DFT results

* rutile GeO2 in P42/mnm, Ag on Ge's site: r²SCAN (remark: this charge state isn't settled) shortest Ag–O bond length, q = +1 1.96 angstrom, Δr(Ag) from the lattice site, q = +1 0.00 angstrom, shortest Ag–O bond length, q = 0 1.96 angstrom, Δr(Ag) from the lattice site, q = 0 0.00 angstrom, shortest Ag–O bond length, q = -1 2.03 angstrom, Δr(Ag) from the lattice site, q = -1 0.00 angstrom